Simulation summary

PBEsol run on Ag2MnCr2S6 [C2/m] finished: modulus of rigidity (Hill average) = 15.03 GPa, Young's modulus E in the Hill approximation = 41.41 GPa, largest atomic spin magnetic moment = 2.933 μB, νH = 0.377, longitudinal acoustic velocity (polycrystalline average) = 4.189 km s⁻¹, transverse acoustic velocity vT in polycrystalline form = 1.860 km s⁻¹
PET-OMat-S (machine-learned potential) run on Ga1 Mg4 Sn1 [P4/mmm, #123] finished: modulus of rigidity (Hill average) = 20.03 GPa, Young's modulus E in the Hill approximation = 51.54 GPa, elastic constant C11 = 67.44 GPa, elastic constant C12 = 23.37 GPa, elastic constant C13 = 28.70 GPa, elastic constant C33 = 66.40 GPa